DFT results

crystal; symmetry; theory; remark; c11 [GPa]; c12 [GPa]; c44 [GPa]
MgZr2In; Fm-3m; LDA; doubtful: the cell is unstable against strain in DFT; 83.13; 107.3; 68.91